DFT results

Formula; System; Functional; Remark; Decadic logarithm of the uptake rate ratio r(W(110))/r(Si3N4) at 150 °C
bare W(110) against amorphous Si3N4 having 4.3 NH2 and 4.3 NH sites per nm²; "initial uptake of (tert-butylimido)tris(dimethylamido)tantalum after the inhibitor (dimethylamino)trimethylsilane (100 Pa; a layer with a one-molecule gap in each cell wherever it stays), P_prec = 10 Pa"; transition-state theory on r2SCAN+rVV10 (no better than guessing on published processes); "this method missed its lab check on sticking probabilities; first steps on ideal surfaces, not a film's selectivity; one patch of a glass that a learned potential made; the slab has a lower form; this approach missed its lab check on selectivity; uptake on W(110) is rough"; 1.1